Relaxed structures from a DFT study of Zn on Al's site at the P core of the 30° Shockley partial in AlP (F-43m)

They can include metastable forms and reference structures, such as a clean host or a free molecule. Learned potentials proposed many of the starting structures, and made any amorphous part.

The defect in the dipole's cell (Al287P288Zn, charge +1), relaxed in r2SCAN:
576
Lattice="20.7067 -18.9869 0.9243 19.6401 18.9869 -0.847 0 0 15.4947" pbc="T T T"
P 12.065 9.077 -0.364
Al 14.317 9.858 -0.253
Al 27.741 9.877 -0.303
P 16.597 5.918 -0.201
P 23.319 5.915 -0.165
Al 18.834 6.7 -0.166
Al 25.541 6.711 -0.216
P 18.814 9.072 -0.184
P 25.519 9.074 -0.225
Al 21.051 9.858 -0.177
P 14.344 12.241 -0.234
Al 16.596 13.022 -0.159
Al 23.287 13.019 -0.174
P 21.156 2.753 -0.083
Al 23.376 3.548 -0.103
P 21.055 12.229 -0.146
P 16.658 15.4 -0.079
P 23.31 15.388 -0.101
Al 18.914 16.204 -0.053
Al 14.661 0.385 0.043
Al 21.275 0.385 0.038
P 12.521 -0.455 0.123
Al 25.944 -2.772 0.231
Al 12.562 -2.793 0.281
P 28.293 -6.711 0.374
P 30.557 -3.481 0.375
Al 10.362 -6.064 0.45
Al 30.538 -5.89 0.463
P 10.402 -3.749 0.46
P 8.103 -6.761 0.572
Al 5.889 -2.792 0.681
Al 32.832 -2.759 0.772
P 5.915 -0.413 0.828
Al 3.769 0.427 0.923
P 39.794 -0.406 1.01
P 33.033 -0.382 1.121
Al 37.581 0.4 1.06
P 4.085 2.783 1.156
Al 6.371 3.543 1.218
P 6.419 5.919 1.324
Al 33.343 3.644 1.402
P 33.358 5.993 1.448
Al 8.683 6.677 1.494
P 9.242 -0.596 1.624
P 11.024 2.706 1.594
P 31.107 2.937 1.597
P 13.211 5.911 1.643
Al 28.878 6.77 1.602
P 28.872 9.12 1.617
Al 10.941 9.883 1.551
Al 13.26 3.531 1.709
P 26.671 5.934 1.714
Al 15.456 6.697 1.721
P 15.446 9.075 1.696
Al 17.691 9.858 1.75
Al 24.4 9.86 1.72
P 24.397 12.226 1.748
P 17.793 2.758 1.824
P 24.505 2.757 1.839
Al 20.023 3.544 1.841
Al 26.709 3.57 1.776
P 19.964 5.914 1.779
Al 22.194 6.702 1.772
P 22.17 9.071 1.757
P 17.708 12.235 1.78
Al 19.95 13.025 1.799
P 29.05 -0.41 1.949
P 20.001 15.399 1.878
Al 22.241 16.204 1.86
P 15.73 -0.399 2.029
P 22.425 -0.409 1.98
Al 11.364 0.367 1.958
Al 17.942 0.392 1.988
Al 24.638 0.391 1.959
Al 31.108 0.65 1.974
P 18.091 -16.215 2.111
Al 20.333 -15.415 2.078
P 20.328 -3.56 2.106
Al 15.848 -2.765 2.135
Al 22.558 -2.776 2.114
P 20.393 -13.043 2.16
Al 22.638 -12.256 2.17
Al 15.951 -12.223 2.217
P 15.945 -9.863 2.244
P 22.657 -9.882 2.2
Al 18.179 -9.079 2.201
Al 24.903 -9.101 2.244
P 18.153 -6.713 2.186
P 24.894 -6.724 2.219
Al 20.386 -5.928 2.172
P 13.638 -3.579 2.235
P 27.101 -3.558 2.203
Al 13.679 -5.939 2.27
Al 27.138 -5.938 2.288
Al 9.229 -2.89 2.308
Al 29.343 -2.764 2.255
P 29.407 -9.914 2.382
Al 11.47 -9.099 2.376
P 11.457 -6.745 2.41
P 31.667 -6.705 2.428
Al 6.984 -5.976 2.519
Al 33.928 -5.953 2.618
P 7 -3.617 2.571
Al 7.246 0.385 2.628
P 33.982 -3.57 2.695
Al 36.257 -2.792 2.789
P 2.734 -0.407 2.868
Al 0.53 0.404 2.913
P 36.463 -0.419 2.981
Al 34.274 0.399 3.046
P 7.541 2.712 3.145
P 34.406 2.773 3.3
Al 32.245 6.763 3.406
Al 9.83 3.45 3.466
Al 29.996 3.704 3.55
P 9.817 5.851 3.46
P 29.997 6.038 3.533
P 12.065 9.073 3.51
Al 12.062 6.679 3.558
P 25.526 9.085 3.648
Al 14.315 9.858 3.623
Al 27.751 9.889 3.568
P 14.338 12.242 3.643
P 14.402 2.748 3.691
P 27.837 2.775 3.708
Al 16.647 3.537 3.743
P 16.591 5.911 3.674
P 23.325 5.919 3.708
Al 18.831 6.698 3.708
Al 25.547 6.72 3.656
P 18.815 9.071 3.689
Al 21.053 9.862 3.697
P 21.067 12.236 3.726
Al 16.59 13.021 3.718
Al 23.303 13.031 3.699
P 21.162 2.755 3.788
Al 23.379 3.551 3.769
P 16.644 15.398 3.803
P 23.357 15.407 3.769
Al 18.897 16.199 3.825
P 19.096 -0.404 3.918
P 25.739 -0.413 3.926
Al 14.533 0.385 3.927
Al 21.306 0.389 3.908
Al 27.929 0.403 3.877
P 21.429 -16.211 4.011
Al 23.683 -15.416 4.023
Al 19.204 -2.771 4.036
P 12.275 -0.411 4.042
Al 16.998 -15.408 4.063
P 17.045 -13.038 4.139
P 23.751 -13.043 4.111
Al 19.283 -12.246 4.104
P 19.292 -9.875 4.135
Al 21.532 -9.09 4.133
P 21.514 -6.719 4.116
Al 17.035 -5.929 4.127
Al 23.754 -5.94 4.142
P 16.983 -3.564 4.066
P 23.7 -3.567 4.071
Al 25.934 -2.779 4.109
Al 26.005 -12.264 4.175
P 26.033 -9.883 4.194
Al 14.833 -9.085 4.195
P 14.811 -6.726 4.19
P 28.294 -6.707 4.248
P 30.568 -3.482 4.246
Al 12.495 -2.772 4.15
P 12.604 -9.878 4.282
Al 28.284 -9.101 4.296
Al 10.31 -5.912 4.331
Al 30.541 -5.893 4.336
P 10.259 -3.513 4.346
P 8.097 -6.737 4.446
Al 5.962 -2.791 4.55
Al 32.855 -2.781 4.629
P 6.218 -0.415 4.647
Al 3.958 0.393 4.765
P 39.742 -0.41 4.9
P 33.144 -0.418 4.975
Al 37.54 0.403 4.955
Al 31.085 0.651 4.961
P 4.118 2.764 5.02
Al 6.388 3.534 5.078
P 6.428 5.914 5.186
Al 33.356 3.642 5.26
P 33.361 5.991 5.325
P 31.129 2.92 5.45
Al 8.687 6.675 5.363
Al 10.941 9.884 5.425
P 10.982 2.682 5.501
P 13.201 5.894 5.523
Al 28.876 6.775 5.488
P 28.871 9.125 5.494
Al 13.243 3.512 5.601
Al 26.705 3.573 5.636
P 26.669 5.937 5.588
Al 15.451 6.688 5.597
Al 22.196 6.702 5.643
P 15.444 9.068 5.569
P 22.17 9.07 5.63
Al 17.69 9.854 5.623
Al 24.4 9.857 5.594
P 24.393 12.222 5.626
P 17.8 2.758 5.696
P 24.502 2.757 5.713
Al 20.029 3.545 5.713
P 19.966 5.914 5.651
P 17.71 12.231 5.65
Al 19.953 13.024 5.669
P 20.007 15.399 5.742
Al 22.248 16.209 5.719
P 15.741 -0.406 5.836
P 29.153 -0.373 5.806
Al 17.953 0.392 5.827
P 22.417 -0.41 5.868
Al 24.626 0.392 5.851
P 18.081 -16.213 5.989
Al 20.324 -15.412 5.956
P 20.389 -13.041 6.035
Al 22.633 -12.248 6.046
Al 20.387 -5.93 6.049
P 20.329 -3.561 5.987
Al 15.853 -2.772 5.989
Al 22.558 -2.777 5.992
Al 15.954 -12.225 6.092
P 15.947 -9.864 6.126
P 22.656 -9.875 6.074
Al 18.18 -9.08 6.079
Al 24.903 -9.095 6.12
P 18.154 -6.714 6.067
P 24.899 -6.717 6.093
Al 13.683 -5.944 6.125
P 13.638 -3.581 6.062
P 27.115 -3.545 6.074
Al 29.359 -2.739 6.12
Al 11.241 0.369 6.058
Al 11.471 -9.103 6.218
P 11.459 -6.75 6.216
Al 27.143 -5.929 6.162
P 29.409 -9.916 6.252
P 31.666 -6.704 6.303
Al 6.981 -5.986 6.405
Al 9.202 -2.891 6.409
Al 33.924 -5.947 6.498
P 6.978 -3.629 6.484
P 33.971 -3.56 6.585
Al 36.245 -2.783 6.671
P 2.768 -0.399 6.671
Al 0.555 0.404 6.743
Al 7.12 0.414 6.718
P 36.406 -0.405 6.88
Al 34.208 0.441 6.963
P 7.505 2.751 7.04
P 9.209 -0.584 7.085
P 34.396 2.798 7.183
P 9.81 5.865 7.336
Al 32.239 6.773 7.279
Al 9.81 3.47 7.372
Al 29.994 3.646 7.407
P 30.007 5.998 7.401
Al 12.06 6.684 7.436
P 12.065 9.077 7.383
Al 27.742 9.878 7.444
P 16.598 5.92 7.548
Al 25.541 6.712 7.531
P 25.519 9.075 7.522
Al 14.317 9.857 7.495
P 14.344 12.241 7.513
P 14.429 2.754 7.564
P 27.823 2.788 7.577
Al 23.377 3.549 7.644
Al 16.662 3.551 7.616
P 23.319 5.916 7.583
Al 18.837 6.701 7.581
P 18.815 9.073 7.564
Al 21.052 9.859 7.571
P 21.056 12.23 7.601
Al 16.597 13.022 7.588
Al 23.289 13.02 7.574
P 23.311 15.39 7.646
Al 27.985 0.436 7.713
P 21.158 2.753 7.664
P 16.659 15.4 7.668
Al 18.914 16.204 7.695
P 19.059 -0.401 7.795
P 25.786 -0.403 7.788
Al 14.695 0.397 7.785
Al 21.279 0.386 7.785
P 21.439 -16.212 7.876
Al 16.995 -15.406 7.943
Al 23.693 -15.418 7.885
P 16.964 -3.557 7.941
P 23.709 -3.562 7.945
Al 19.19 -2.768 7.91
P 12.533 -0.445 7.862
P 17.046 -13.037 8.016
P 23.754 -13.045 7.975
Al 26.01 -12.273 8.043
Al 19.283 -12.245 7.981
P 19.296 -9.875 8.011
Al 21.534 -9.089 8.01
P 21.519 -6.717 7.992
Al 17.024 -5.924 8.001
Al 23.758 -5.936 8.017
Al 12.562 -2.816 8.022
Al 25.944 -2.772 7.979
P 26.034 -9.889 8.065
Al 14.822 -9.078 8.069
P 14.795 -6.716 8.064
P 28.293 -6.709 8.12
P 30.557 -3.48 8.122
P 12.585 -9.855 8.157
Al 28.284 -9.103 8.167
Al 10.364 -6.07 8.199
Al 30.537 -5.89 8.21
P 10.399 -3.749 8.207
P 8.104 -6.759 8.32
Al 5.889 -2.792 8.433
Al 32.832 -2.759 8.519
P 5.936 -0.411 8.57
Al 3.78 0.426 8.668
P 39.795 -0.406 8.758
Al 37.582 0.4 8.808
P 33.032 -0.382 8.868
P 4.089 2.782 8.903
Al 6.372 3.546 8.975
Al 33.343 3.644 9.15
P 6.42 5.922 9.07
P 33.358 5.993 9.196
Al 8.683 6.682 9.243
P 31.107 2.937 9.345
Al 28.879 6.771 9.349
Al 10.941 9.885 9.299
P 9.263 -0.589 9.361
P 11.027 2.707 9.352
P 13.213 5.913 9.394
P 15.447 9.077 9.444
P 28.872 9.122 9.365
Al 13.265 3.536 9.471
Al 26.71 3.571 9.523
P 19.965 5.915 9.526
P 26.671 5.935 9.462
Al 15.459 6.699 9.472
Al 22.195 6.704 9.519
P 22.172 9.072 9.505
Al 17.692 9.86 9.498
Al 24.402 9.862 9.468
P 17.709 12.236 9.527
P 24.399 12.228 9.495
Al 19.952 13.026 9.547
P 17.796 2.759 9.575
P 24.505 2.757 9.586
Al 20.026 3.546 9.59
P 20.003 15.4 9.625
Al 22.244 16.205 9.609
P 22.425 -0.409 9.729
P 29.05 -0.41 9.697
Al 11.384 0.371 9.74
Al 17.944 0.393 9.731
Al 24.638 0.391 9.707
Al 31.108 0.65 9.721
Al 20.333 -15.415 9.826
P 15.731 -0.398 9.773
P 18.092 -16.215 9.859
P 20.393 -13.043 9.908
Al 22.638 -12.256 9.919
P 22.657 -9.882 9.948
Al 18.179 -9.078 9.95
P 18.153 -6.712 9.936
Al 20.386 -5.928 9.92
P 20.329 -3.559 9.855
Al 15.849 -2.764 9.88
Al 22.559 -2.776 9.862
Al 15.951 -12.223 9.965
P 15.946 -9.863 9.994
Al 24.903 -9.101 9.992
P 24.894 -6.723 9.967
Al 13.679 -5.937 10.014
Al 27.138 -5.938 10.036
P 13.637 -3.576 9.978
P 27.101 -3.558 9.951
Al 29.343 -2.764 10.003
P 29.407 -9.911 10.126
Al 11.47 -9.095 10.124
Al 9.235 -2.889 10.064
P 11.456 -6.74 10.161
P 31.667 -6.704 10.174
Al 6.987 -5.974 10.269
P 7.004 -3.613 10.319
Al 33.928 -5.952 10.366
P 33.983 -3.569 10.442
Al 7.256 0.397 10.38
Al 36.257 -2.792 10.536
P 2.744 -0.406 10.613
P 36.462 -0.419 10.728
Al 0.536 0.404 10.659
Al 34.274 0.399 10.793
P 7.552 2.721 10.89
P 34.407 2.773 11.048
Al 9.849 3.462 11.247
P 9.816 5.864 11.199
Al 32.245 6.764 11.154
Al 29.996 3.705 11.297
P 29.997 6.038 11.28
Al 12.062 6.684 11.311
P 12.066 9.078 11.257
Al 27.752 9.892 11.316
P 14.403 2.75 11.443
P 16.593 5.913 11.422
Al 25.547 6.721 11.403
P 18.817 9.073 11.437
P 25.527 9.086 11.395
Al 14.316 9.861 11.371
Al 21.054 9.863 11.444
P 14.339 12.245 11.39
Al 23.304 13.032 11.447
P 21.162 2.756 11.537
P 27.837 2.775 11.456
Al 16.643 3.538 11.493
Al 23.379 3.551 11.516
P 23.325 5.919 11.455
Al 18.832 6.699 11.456
P 21.068 12.237 11.473
Al 16.591 13.022 11.465
P 16.645 15.399 11.55
P 23.36 15.408 11.517
Al 27.928 0.403 11.625
Al 18.898 16.2 11.572
P 19.09 -0.403 11.667
P 25.738 -0.413 11.675
Al 14.513 0.379 11.67
Al 21.302 0.389 11.656
P 21.431 -16.211 11.758
Al 16.998 -15.408 11.811
Al 23.685 -15.417 11.772
P 16.979 -3.56 11.814
P 23.7 -3.567 11.82
Al 19.199 -2.769 11.784
P 12.287 -0.4 11.783
P 17.045 -13.038 11.887
P 23.753 -13.044 11.858
Al 26.007 -12.265 11.924
Al 19.283 -12.246 11.852
P 19.292 -9.875 11.884
P 26.034 -9.884 11.941
Al 14.831 -9.08 11.943
Al 21.532 -9.09 11.882
P 14.808 -6.721 11.937
P 21.513 -6.718 11.865
Al 17.033 -5.925 11.874
Al 23.753 -5.94 11.891
Al 25.934 -2.779 11.858
Al 12.493 -2.737 11.89
P 12.604 -9.876 12.029
Al 28.286 -9.101 12.043
P 28.295 -6.707 11.995
P 30.568 -3.481 11.993
Al 10.309 -5.895 12.082
Al 30.541 -5.892 12.083
P 10.26 -3.497 12.104
P 8.1 -6.735 12.194
Al 5.966 -2.789 12.302
Al 32.855 -2.78 12.377
P 6.227 -0.415 12.395
Al 3.967 0.392 12.513
P 39.744 -0.41 12.644
P 33.144 -0.418 12.722
Al 37.542 0.403 12.701
Al 31.084 0.651 12.709
P 4.119 2.763 12.767
Al 6.392 3.529 12.829
P 6.431 5.911 12.933
Al 33.356 3.643 13.007
P 33.361 5.992 13.072
Al 8.691 6.676 13.111
P 10.976 2.686 13.227
P 31.129 2.92 13.197
Al 28.876 6.776 13.235
P 28.871 9.125 13.241
Al 10.942 9.886 13.173
Al 13.206 3.508 13.341
P 13.206 5.898 13.269
P 26.669 5.937 13.335
Al 15.449 6.691 13.344
P 15.446 9.071 13.316
Al 24.399 9.856 13.341
P 17.798 2.758 13.444
Al 26.705 3.573 13.383
P 19.965 5.913 13.398
Al 22.195 6.701 13.391
P 22.169 9.069 13.378
Al 17.691 9.856 13.37
P 17.711 12.232 13.398
P 24.392 12.22 13.373
Al 19.953 13.025 13.416
P 24.501 2.757 13.46
Al 20.025 3.544 13.461
P 20.008 15.4 13.49
Al 22.249 16.209 13.467
P 15.731 -0.402 13.586
P 22.414 -0.41 13.615
P 29.153 -0.374 13.554
Al 17.941 0.391 13.576
Al 24.623 0.391 13.598
P 18.082 -16.213 13.736
Al 20.325 -15.412 13.703
P 20.326 -3.56 13.735
Al 15.841 -2.764 13.737
Al 22.555 -2.777 13.739
P 20.39 -13.041 13.782
Al 15.953 -12.222 13.839
Al 22.634 -12.249 13.793
P 22.657 -9.876 13.821
Al 18.179 -9.078 13.826
P 18.152 -6.711 13.815
P 24.899 -6.717 13.84
Al 20.385 -5.929 13.797
P 13.629 -3.572 13.807
P 27.115 -3.546 13.822
Zn 11.231 0.375 13.802
P 15.946 -9.861 13.873
Al 24.904 -9.096 13.868
Al 13.679 -5.931 13.871
Al 27.144 -5.93 13.91
Al 29.359 -2.739 13.867
P 29.409 -9.914 13.999
Al 11.47 -9.098 13.965
P 11.458 -6.746 13.962
P 31.666 -6.702 14.051
Al 6.979 -5.985 14.153
Al 33.925 -5.946 14.245
P 6.979 -3.634 14.232
Al 9.196 -2.856 14.174
P 33.971 -3.559 14.332
Al 36.245 -2.783 14.418
P 2.768 -0.399 14.416
Al 0.555 0.403 14.489
Al 7.132 0.397 14.481
P 36.407 -0.405 14.626
Al 34.208 0.441 14.71
P 7.503 2.745 14.788
P 9.206 -0.575 14.853
P 34.396 2.798 14.93
Al 32.239 6.774 15.026
Al 9.817 3.463 15.08
P 9.807 5.866 15.086
P 30.007 5.998 15.148
Al 29.994 3.646 15.155
Al 12.056 6.682 15.177
P 14.419 2.749 15.302
P 27.823 2.788 15.324
Al 16.648 3.546 15.359
P 19.054 -0.401 15.543
P 25.785 -0.403 15.535
Al 27.984 0.436 15.46
P 21.439 -16.212 15.623
Al 23.694 -15.419 15.631
Al 16.995 -15.405 15.69
P 23.756 -13.045 15.722
Al 19.284 -12.245 15.728
P 21.518 -6.717 15.738
Al 17.021 -5.921 15.749
P 16.959 -3.554 15.687
P 23.708 -3.562 15.691
Al 19.185 -2.767 15.657
P 17.046 -13.036 15.762
Al 26.013 -12.275 15.789
P 19.295 -9.875 15.757
P 26.035 -9.891 15.812
Al 14.82 -9.074 15.816
Al 21.534 -9.089 15.756
P 14.791 -6.711 15.81
Al 23.758 -5.936 15.763
P 12.585 -9.854 15.902
Al 28.286 -9.106 15.915
